Relaxed structures from a DFT study of Mo on Si's site at the Si core of the Frank partial of vacancy type in SiC (P63mc)

They can include metastable forms and reference structures, such as a clean host or a free molecule. Learned potentials proposed many of the starting structures, and made any amorphous part.

The defect in the dipole's cell (C360MoSi359, charge +1, net moment 1 μB), relaxed in r2SCAN:
720
Lattice="15.9459 -19.0004 0.0069 16.0182 19.0004 0.1043 0 0 12.3107" pbc="T T T"
C 15.935 -9.073 0.031
Si 19.473 -8.436 0.049
C 21.252 -8.997 0.051
C 14.196 -6.486 0.051
C 19.481 -6.548 0.071
Si 15.982 -5.929 0.068
Si 21.234 -5.87 0.074
C 16.031 -4.059 0.105
C 21.251 -4.002 0.094
C 10.71 -3.705 0.068
Si 17.793 -3.439 0.11
Si 12.55 -3.335 0.104
C 17.873 -1.565 0.149
C 8.99 2.864 0.12
Si 21.244 3.998 0.147
C 10.689 5.602 0.117
Si 7.118 5.745 0.067
C 16.011 5.929 0.123
C 21.275 5.855 0.105
Si 12.458 6.371 0.119
Si 17.769 6.572 0.115
C 7.127 7.652 0.065
C 12.468 8.25 0.097
C 17.769 8.463 0.091
Si 10.66 8.675 0.087
Si 15.992 9.075 0.091
C 10.663 10.558 0.066
C 12.693 -1.51 0.187
Si 10.982 -0.87 0.236
Si 16.132 -0.935 0.161
Si 21.345 -0.919 0.15
C 16.127 0.93 0.193
Si 14.39 1.55 0.208
Si 19.527 1.553 0.221
C 14.295 3.409 0.163
C 19.492 3.423 0.155
Si 10.735 3.744 0.155
Si 16.031 4.056 0.153
C 11.045 0.918 0.295
C 21.266 0.913 0.301
Si 9.225 1.024 0.399
Si 6.359 0.232 1.223
C 4.495 -0.356 1.346
C 25.266 0.451 1.335
C 7.999 -3.314 1.407
C 2.63 -2.901 1.445
Si 4.46 -2.304 1.418
Si 0.804 0.324 1.429
C 16.784 -16.753 1.47
C 18.618 -14.2 1.52
C 13.232 -14.035 1.501
Si 15.033 -13.485 1.514
Si 20.408 -13.518 1.548
C 15.041 -11.568 1.543
C 9.728 -11.086 1.522
Si 13.287 -10.816 1.538
C 7.945 -8.38 1.501
Si 11.514 -8.141 1.539
C 6.166 -5.67 1.476
Si 7.971 -5.219 1.462
Si 24.226 -1.115 1.538
C 30.912 -0.31 1.546
Si 27.184 0.546 1.494
C 6.35 2.285 1.48
Si 2.668 2.879 1.47
C 20.401 -11.589 1.574
Si 18.608 -10.996 1.562
C 18.598 -9.097 1.581
C 13.266 -8.927 1.556
C 23.925 -8.75 1.601
Si 16.83 -8.456 1.577
Si 22.118 -8.309 1.596
C 16.844 -6.567 1.604
C 22.118 -6.439 1.61
C 11.52 -6.261 1.557
Si 18.609 -5.938 1.614
Si 13.34 -5.829 1.592
Si 23.865 -5.717 1.601
C 18.646 -4.065 1.642
C 13.399 -3.981 1.638
C 23.845 -3.894 1.597
Si 15.183 -3.417 1.65
Si 20.393 -3.408 1.642
Si 9.818 -3.008 1.61
Si 25.499 -2.985 1.593
C 29.124 -2.956 1.579
C 27.363 2.528 1.564
Si 29.191 3.032 1.578
Si 8.04 3.307 1.633
Si 23.871 3.813 1.579
C 8.029 5.217 1.619
C 23.931 5.655 1.589
Si 25.749 6.024 1.61
Si 9.777 6.094 1.647
Si 20.412 6.513 1.643
C 9.797 7.978 1.629
Si 7.982 8.37 1.606
C 15.124 8.42 1.634
C 20.418 8.394 1.621
Si 23.992 8.734 1.609
Si 13.329 8.935 1.632
Si 18.655 9.079 1.625
C 13.32 10.836 1.609
C 18.643 10.977 1.606
Si 11.511 11.289 1.603
Si 22.202 11.421 1.602
Si 16.86 11.63 1.605
C 11.498 13.208 1.59
C 16.843 13.554 1.584
Si 13.225 14.067 1.587
Si 18.641 14.173 1.577
Si 14.984 16.746 1.559
C 15.279 -1.553 1.697
C 20.487 -1.545 1.684
Si 13.551 -0.915 1.724
Si 18.727 -0.939 1.694
Si 16.956 1.562 1.732
C 11.681 3.32 1.706
C 16.896 3.438 1.695
C 22.091 3.362 1.687
Si 13.411 3.988 1.697
Si 18.638 4.058 1.69
C 13.372 5.839 1.663
C 18.641 5.933 1.657
Si 15.125 6.534 1.658
C 9.951 -1.178 1.804
C 13.57 0.926 1.756
C 18.695 0.927 1.751
Si 11.83 1.506 1.808
Si 22.163 1.518 1.87
C 8.766 -0.069 2.047
C 7.284 -0.557 2.612
Si 24.478 1.275 2.825
Si 7.182 -2.507 2.901
Si 3.572 0.306 2.919
C 14.041 -16.691 3.005
Si 15.877 -16.095 3.015
C 15.913 -14.172 3.048
Si 12.381 -13.292 3.046
Si 8.847 -7.842 3.04
C 8.834 -5.945 3.019
Si 5.314 -4.944 3.007
C 5.347 -3.001 2.968
C 1.724 -0.325 2.957
C 28.07 -0.269 3.04
C 3.587 2.238 3
Si 5.406 2.908 3.027
Si 17.714 -13.555 3.063
C 17.717 -11.637 3.094
C 12.382 -11.38 3.071
Si 15.943 -10.968 3.088
Si 21.264 -10.887 3.122
Si 10.637 -10.559 3.063
C 15.935 -9.073 3.109
C 21.252 -8.998 3.129
C 10.601 -8.671 3.072
Si 14.179 -8.363 3.102
Si 19.473 -8.436 3.126
Si 24.799 -8.047 3.141
C 14.196 -6.486 3.128
C 19.481 -6.547 3.149
C 24.801 -6.173 3.138
Si 15.982 -5.929 3.146
Si 10.662 -5.567 3.095
Si 26.522 -5.277 3.135
C 10.71 -3.705 3.145
Si 22.99 -3.322 3.135
C 26.495 -3.343 3.128
Si 28.162 -2.349 3.103
C 23.156 -1.423 3.107
Si 29.973 0.359 3.075
C 24.694 3.093 3.09
Si 26.54 3.334 3.117
C 5.383 4.871 3.08
C 26.599 5.252 3.138
Si 7.118 5.744 3.144
Si 23.07 6.339 3.14
C 7.127 7.652 3.142
C 23.076 8.21 3.146
C 10.663 10.559 3.143
C 21.304 10.851 3.143
C 15.976 10.978 3.147
Si 14.177 11.543 3.145
Si 19.539 11.588 3.141
C 14.152 13.485 3.127
C 19.53 13.508 3.12
Si 15.933 14.183 3.12
C 15.907 16.114 3.1
Si 17.733 16.75 3.087
Si 21.235 -5.869 3.152
C 16.031 -4.059 3.182
C 21.253 -4.001 3.171
Si 17.793 -3.439 3.187
Si 12.55 -3.334 3.182
C 17.873 -1.565 3.227
Si 16.132 -0.936 3.238
Si 21.357 -0.916 3.226
C 8.99 2.864 3.198
C 14.295 3.409 3.24
C 19.492 3.423 3.232
Si 10.735 3.743 3.232
Si 21.244 3.995 3.222
Si 16.031 4.056 3.23
C 10.689 5.602 3.194
C 16.011 5.929 3.201
C 21.274 5.855 3.182
Si 12.458 6.371 3.197
Si 17.769 6.572 3.192
C 12.468 8.249 3.175
C 17.769 8.463 3.168
Si 10.66 8.676 3.165
Si 21.32 8.962 3.156
Si 15.992 9.075 3.169
C 12.693 -1.51 3.264
Si 10.982 -0.87 3.314
C 16.126 0.929 3.271
Si 14.39 1.55 3.285
Si 19.539 1.553 3.297
C 11.045 0.918 3.372
C 21.281 0.916 3.374
Si 9.225 1.024 3.477
Si 6.359 0.232 4.301
C 4.496 -0.356 4.423
C 25.258 0.459 4.411
C 16.782 -16.753 4.548
Si 7.971 -5.219 4.54
C 8 -3.314 4.484
C 2.63 -2.902 4.523
Si 4.46 -2.304 4.496
Si 0.794 0.324 4.504
Si 2.667 2.878 4.547
C 18.617 -14.2 4.598
C 13.231 -14.036 4.579
Si 15.032 -13.486 4.591
Si 20.407 -13.519 4.626
C 15.041 -11.569 4.621
C 9.73 -11.093 4.597
Si 18.608 -10.997 4.64
Si 13.286 -10.818 4.614
C 13.266 -8.928 4.633
C 7.945 -8.381 4.579
Si 11.515 -8.141 4.617
C 11.521 -6.261 4.635
C 6.166 -5.671 4.554
C 29.112 -2.937 4.647
Si 24.229 -1.11 4.613
C 30.893 -0.307 4.618
Si 27.183 0.539 4.555
C 6.35 2.285 4.557
C 27.363 2.524 4.642
Si 14.976 16.752 4.634
C 20.401 -11.589 4.652
C 18.598 -9.097 4.659
C 23.925 -8.75 4.678
Si 16.83 -8.457 4.655
Si 22.118 -8.309 4.673
C 16.844 -6.567 4.682
C 22.118 -6.439 4.687
Si 18.61 -5.938 4.691
Si 13.34 -5.829 4.67
Si 23.866 -5.717 4.677
C 18.647 -4.064 4.719
C 13.399 -3.981 4.716
C 23.846 -3.894 4.673
Si 15.182 -3.417 4.727
Si 20.395 -3.407 4.718
Si 9.818 -3.008 4.688
Si 25.499 -2.983 4.67
Si 29.189 3.03 4.654
Si 8.04 3.307 4.71
Si 23.871 3.807 4.651
C 8.029 5.217 4.696
C 23.931 5.651 4.664
C 13.372 5.839 4.741
C 18.64 5.933 4.734
Si 25.751 6.012 4.68
Si 9.777 6.094 4.725
Si 15.125 6.534 4.736
Si 20.411 6.514 4.719
C 9.797 7.978 4.706
Si 7.982 8.37 4.683
C 15.124 8.42 4.712
C 20.417 8.395 4.698
Si 23.993 8.732 4.686
Si 13.329 8.935 4.709
Si 18.655 9.079 4.702
C 13.32 10.835 4.686
C 18.643 10.977 4.684
Si 11.512 11.291 4.68
Si 22.203 11.42 4.68
Si 16.86 11.631 4.682
C 11.498 13.209 4.667
C 16.844 13.553 4.662
Si 13.22 14.078 4.66
Si 18.641 14.173 4.654
C 15.278 -1.553 4.775
C 20.491 -1.544 4.758
Si 13.551 -0.915 4.802
Si 18.73 -0.938 4.769
C 13.57 0.926 4.835
C 18.698 0.927 4.825
Si 16.958 1.562 4.808
C 11.681 3.32 4.783
C 16.895 3.438 4.772
C 22.089 3.363 4.764
Si 13.411 3.988 4.774
Si 18.638 4.058 4.766
C 9.951 -1.178 4.882
Si 11.83 1.506 4.886
Si 22.161 1.519 4.952
C 8.766 -0.069 5.125
C 7.285 -0.558 5.689
Si 24.468 1.278 5.887
C 5.347 -3.001 6.045
Si 7.182 -2.507 5.978
C 1.721 -0.325 6.032
Si 3.571 0.306 5.995
C 14.038 -16.691 6.085
Si 15.875 -16.096 6.092
C 15.912 -14.172 6.126
Si 17.714 -13.555 6.14
Si 12.381 -13.292 6.122
C 12.382 -11.381 6.149
Si 10.637 -10.56 6.138
C 10.601 -8.672 6.148
Si 8.847 -7.843 6.118
C 8.834 -5.945 6.096
Si 5.314 -4.945 6.085
C 28.06 -0.27 6.124
C 3.587 2.237 6.077
Si 5.406 2.908 6.105
C 17.716 -11.637 6.171
Si 15.943 -10.968 6.165
Si 21.264 -10.887 6.199
C 15.935 -9.073 6.186
C 21.252 -8.998 6.207
Si 14.179 -8.363 6.179
Si 19.473 -8.436 6.204
Si 24.799 -8.047 6.218
C 14.196 -6.487 6.206
C 19.481 -6.548 6.227
C 24.801 -6.175 6.215
Si 15.982 -5.929 6.224
Si 21.235 -5.87 6.229
Si 10.662 -5.567 6.173
Si 26.522 -5.278 6.212
C 21.253 -4.001 6.248
C 10.71 -3.705 6.223
Si 22.989 -3.323 6.21
C 26.494 -3.344 6.206
Si 28.159 -2.347 6.181
C 23.154 -1.424 6.183
Si 29.966 0.358 6.153
C 24.693 3.095 6.166
Si 26.537 3.334 6.186
C 5.383 4.87 6.157
C 26.599 5.252 6.215
Si 7.118 5.744 6.222
Si 23.07 6.339 6.214
C 7.126 7.652 6.22
C 23.076 8.211 6.222
C 17.769 8.463 6.246
Si 10.66 8.675 6.242
Si 21.32 8.962 6.233
Si 15.992 9.075 6.246
C 10.663 10.558 6.221
C 21.304 10.85 6.221
C 15.976 10.978 6.225
Si 14.177 11.544 6.219
Si 19.539 11.588 6.219
C 14.151 13.485 6.199
C 19.53 13.508 6.197
Si 15.932 14.183 6.196
C 15.905 16.115 6.174
Si 17.732 16.749 6.162
C 16.031 -4.059 6.26
Si 17.793 -3.439 6.264
Si 12.55 -3.334 6.259
C 17.873 -1.565 6.303
C 12.693 -1.51 6.342
Si 16.132 -0.935 6.315
Si 21.356 -0.917 6.302
C 16.128 0.93 6.348
C 8.99 2.864 6.275
C 14.295 3.409 6.318
C 19.49 3.423 6.309
Si 10.735 3.743 6.31
Si 21.241 3.999 6.295
Si 16.032 4.056 6.308
C 10.689 5.602 6.272
C 16.011 5.929 6.278
C 21.273 5.857 6.259
Si 12.458 6.371 6.275
Si 17.769 6.572 6.27
C 12.468 8.249 6.252
Si 10.982 -0.87 6.391
Si 14.391 1.55 6.363
Si 19.534 1.553 6.373
C 11.045 0.918 6.45
C 21.273 0.915 6.451
Si 9.225 1.024 6.554
Si 6.359 0.232 7.378
C 4.495 -0.356 7.5
C 25.244 0.458 7.482
C 16.782 -16.753 7.625
C 6.166 -5.671 7.632
Si 7.971 -5.219 7.617
C 7.999 -3.314 7.562
C 2.63 -2.902 7.599
Si 4.46 -2.305 7.573
Si 0.799 0.324 7.579
Si 27.161 0.551 7.618
C 6.35 2.285 7.635
Si 2.667 2.879 7.625
C 18.617 -14.2 7.675
C 13.23 -14.037 7.658
Si 15.032 -13.486 7.669
Si 20.407 -13.519 7.703
C 15.04 -11.569 7.698
C 20.401 -11.589 7.729
C 9.729 -11.089 7.673
Si 18.608 -10.997 7.717
Si 13.286 -10.817 7.691
C 18.598 -9.097 7.736
C 13.266 -8.927 7.71
Si 16.83 -8.456 7.732
C 7.945 -8.38 7.656
Si 11.514 -8.141 7.694
C 11.52 -6.261 7.712
Si 13.34 -5.829 7.747
C 23.845 -3.897 7.749
Si 25.497 -2.986 7.746
C 29.118 -2.954 7.717
Si 24.223 -1.116 7.688
C 30.899 -0.309 7.692
C 27.359 2.526 7.722
Si 29.187 3.031 7.731
Si 23.867 3.814 7.721
C 23.929 5.656 7.74
C 11.497 13.207 7.745
C 16.843 13.553 7.738
Si 13.223 14.069 7.733
Si 18.641 14.173 7.731
Si 14.978 16.747 7.71
C 23.925 -8.75 7.756
Si 22.118 -8.31 7.751
C 16.844 -6.567 7.759
C 22.118 -6.44 7.765
Si 18.609 -5.939 7.769
Si 23.865 -5.719 7.753
C 18.646 -4.065 7.797
C 13.399 -3.981 7.794
Si 15.183 -3.417 7.805
Si 20.394 -3.408 7.795
Si 9.818 -3.008 7.765
C 20.487 -1.545 7.834
Si 18.728 -0.938 7.846
Si 8.04 3.307 7.788
C 22.084 3.37 7.838
Si 18.639 4.058 7.844
C 8.029 5.217 7.774
C 13.373 5.839 7.818
C 18.641 5.932 7.812
Si 25.749 6.02 7.752
Si 9.777 6.094 7.802
Si 15.125 6.534 7.813
Si 20.412 6.514 7.796
C 9.797 7.978 7.784
Si 7.982 8.37 7.761
C 15.124 8.42 7.79
C 20.418 8.395 7.776
Si 23.992 8.733 7.763
Si 13.33 8.935 7.786
Si 18.655 9.079 7.78
C 13.32 10.836 7.763
C 18.643 10.977 7.762
Si 11.511 11.289 7.757
Si 22.202 11.421 7.757
Si 16.859 11.63 7.759
C 15.279 -1.553 7.852
Si 13.551 -0.915 7.879
C 13.57 0.926 7.912
C 18.699 0.928 7.905
Si 16.958 1.562 7.886
C 11.681 3.32 7.861
C 16.896 3.438 7.851
Si 13.411 3.988 7.852
C 9.951 -1.178 7.959
Si 11.83 1.506 7.963
Si 22.144 1.528 8.018
C 8.766 -0.069 8.202
C 7.284 -0.557 8.767
Si 24.421 1.298 8.919
C 5.347 -3.001 9.123
Si 7.182 -2.507 9.056
C 1.723 -0.325 9.108
Si 3.572 0.306 9.072
C 14.037 -16.691 9.163
Si 15.879 -16.094 9.17
C 15.913 -14.171 9.203
Si 17.715 -13.555 9.218
Si 12.382 -13.287 9.2
C 17.717 -11.637 9.249
C 12.383 -11.378 9.227
Si 15.943 -10.967 9.242
Si 10.636 -10.56 9.216
C 10.6 -8.672 9.226
Si 8.847 -7.842 9.195
C 8.833 -5.945 9.174
Si 5.314 -4.945 9.163
C 28.09 -0.333 9.181
Si 29.992 0.36 9.232
C 3.587 2.237 9.155
Si 5.407 2.908 9.182
C 24.689 3.101 9.237
C 5.383 4.871 9.235
Si 17.733 16.749 9.24
Si 21.264 -10.887 9.277
C 15.935 -9.073 9.264
C 21.252 -8.998 9.285
Si 14.179 -8.363 9.256
Si 19.473 -8.437 9.282
Si 24.798 -8.048 9.296
C 14.196 -6.486 9.283
C 19.48 -6.549 9.304
C 24.799 -6.174 9.294
Si 15.982 -5.929 9.301
Si 21.234 -5.871 9.306
Si 10.662 -5.567 9.251
Si 26.52 -5.284 9.29
C 16.031 -4.059 9.337
C 21.25 -4.004 9.326
C 10.71 -3.705 9.301
Si 17.793 -3.439 9.342
Si 12.55 -3.335 9.337
Si 22.985 -3.331 9.284
C 26.492 -3.349 9.284
Si 28.168 -2.394 9.252
C 23.139 -1.438 9.252
Si 26.525 3.363 9.251
C 26.596 5.269 9.288
C 10.689 5.602 9.35
Si 7.118 5.745 9.3
C 21.275 5.857 9.338
Si 23.071 6.339 9.293
Si 17.769 6.572 9.348
C 7.127 7.652 9.298
C 12.468 8.25 9.33
C 23.076 8.211 9.301
C 17.769 8.463 9.324
Si 10.66 8.675 9.32
Si 21.32 8.962 9.311
Si 15.992 9.075 9.324
C 10.663 10.558 9.298
C 21.304 10.851 9.299
C 15.976 10.978 9.302
Si 14.177 11.542 9.298
Si 19.539 11.588 9.297
C 14.151 13.485 9.278
C 19.529 13.508 9.275
Si 15.933 14.181 9.274
C 15.906 16.113 9.252
C 17.873 -1.565 9.381
C 12.693 -1.51 9.42
Si 16.132 -0.936 9.393
Si 21.349 -0.919 9.377
C 16.127 0.93 9.425
Si 14.39 1.55 9.44
C 8.99 2.864 9.353
C 14.295 3.409 9.396
C 19.492 3.423 9.388
Si 10.735 3.744 9.388
Si 21.242 4 9.374
Si 16.031 4.056 9.386
C 16.011 5.929 9.356
Si 12.458 6.371 9.352
Si 10.982 -0.87 9.469
C 11.045 0.918 9.528
C 21.283 0.916 9.532
Si 19.536 1.554 9.454
Si 9.225 1.024 9.632
Si 6.359 0.232 10.456
C 25.098 0.467 10.526
C 7.999 -3.314 10.639
C 4.495 -0.356 10.578
C 16.784 -16.753 10.702
C 13.235 -14.026 10.736
Si 15.037 -13.48 10.747
C 7.945 -8.38 10.734
C 6.166 -5.67 10.709
Si 7.971 -5.219 10.695
C 2.63 -2.902 10.677
Si 4.46 -2.304 10.651
Si 0.805 0.324 10.657
Mo 27.124 0.54 10.746
C 6.35 2.285 10.712
Si 2.669 2.879 10.702
C 18.618 -14.2 10.753
Si 20.408 -13.518 10.781
C 15.042 -11.566 10.776
C 20.401 -11.589 10.807
C 9.729 -11.088 10.752
Si 18.608 -10.996 10.795
Si 13.287 -10.815 10.77
C 18.598 -9.097 10.814
C 13.266 -8.926 10.788
C 23.924 -8.75 10.834
Si 16.83 -8.456 10.81
Si 22.118 -8.309 10.829
Si 11.514 -8.141 10.772
C 16.844 -6.567 10.837
C 22.119 -6.438 10.843
C 11.52 -6.261 10.79
Si 18.609 -5.939 10.846
Si 13.34 -5.829 10.825
Si 23.866 -5.715 10.833
C 23.845 -3.887 10.83
Si 9.818 -3.008 10.843
Si 25.503 -2.979 10.825
C 29.119 -2.953 10.803
Si 24.168 -1.133 10.773
C 30.907 -0.312 10.77
C 27.345 2.625 10.815
Si 29.201 3.044 10.81
Si 23.874 3.81 10.804
C 23.93 5.652 10.821
Si 25.749 6.021 10.837
Si 7.982 8.37 10.839
Si 23.992 8.733 10.841
C 13.321 10.835 10.841
C 18.643 10.977 10.839
Si 11.512 11.288 10.835
Si 22.202 11.421 10.835
Si 16.86 11.63 10.837
C 11.498 13.206 10.823
C 16.843 13.553 10.816
Si 13.224 14.065 10.816
Si 18.641 14.173 10.809
Si 14.983 16.744 10.788
C 18.646 -4.065 10.875
C 13.399 -3.981 10.871
Si 15.183 -3.417 10.882
Si 20.393 -3.409 10.873
C 15.279 -1.553 10.93
C 20.488 -1.545 10.913
Si 18.727 -0.939 10.925
Si 8.04 3.307 10.866
C 11.681 3.32 10.939
C 16.896 3.438 10.928
C 22.09 3.364 10.92
Si 13.411 3.988 10.93
Si 18.638 4.058 10.923
C 8.029 5.217 10.851
C 13.372 5.839 10.896
C 18.641 5.933 10.89
Si 9.777 6.094 10.88
Si 15.125 6.534 10.891
Si 20.412 6.514 10.875
C 9.797 7.978 10.862
C 15.124 8.42 10.867
C 20.418 8.394 10.854
Si 13.33 8.935 10.864
Si 18.655 9.079 10.858
C 9.951 -1.178 11.037
Si 13.551 -0.915 10.957
C 13.57 0.926 10.989
C 18.696 0.927 10.981
Si 11.83 1.506 11.041
Si 16.956 1.562 10.963
Si 22.131 1.53 11.116
C 8.766 -0.069 11.28
C 7.284 -0.557 11.845
Si 7.182 -2.507 12.134
Si 24.445 1.294 12.111
C 14.041 -16.692 12.238
Si 15.881 -16.093 12.248
Si 5.314 -4.944 12.24
C 5.347 -3.001 12.201
C 1.724 -0.325 12.188
Si 3.573 0.306 12.15
C 3.588 2.238 12.233
C 15.914 -14.171 12.281
Si 17.715 -13.554 12.296
Si 12.383 -13.283 12.282
C 17.717 -11.636 12.327
C 12.384 -11.375 12.304
Si 15.944 -10.966 12.321
Si 10.637 -10.559 12.295
C 10.6 -8.671 12.304
Si 14.179 -8.363 12.334
Si 8.847 -7.842 12.273
C 8.833 -5.945 12.252
Si 10.662 -5.567 12.328
C 23.141 -1.425 12.349
C 28.129 -0.335 12.311
Si 30.007 0.354 12.313
Si 5.407 2.908 12.26
C 24.696 3.104 12.324
C 5.383 4.871 12.313
C 15.907 16.113 12.331
Si 17.734 16.749 12.318
Si 21.264 -10.887 12.355
Si 24.798 -8.047 12.374
C 24.8 -6.173 12.371
Si 26.522 -5.283 12.368
Si 22.985 -3.326 12.372
C 26.496 -3.345 12.362
Si 28.178 -2.394 12.351
Si 26.532 3.377 12.37
C 26.597 5.278 12.382
Si 23.071 6.338 12.372
C 23.077 8.21 12.379
Si 21.32 8.962 12.389
C 21.304 10.851 12.376
C 15.976 10.978 12.38
Si 14.177 11.542 12.377
Si 19.539 11.588 12.374
C 14.151 13.484 12.358
C 19.529 13.508 12.353
Si 15.933 14.181 12.352
